Computed values

TaSSe (P-6m2), at 1 GPa
functional: PBE+D3(BJ)
lattice constant a: 3.349 Å
lattice constant c: 12.18 Å
density: 8.195 g/cm³
mean distance to the nearest neighbour: 2.528 Å
mean distance from the Ta site to its 6 nearest neighbours: 2.528 Å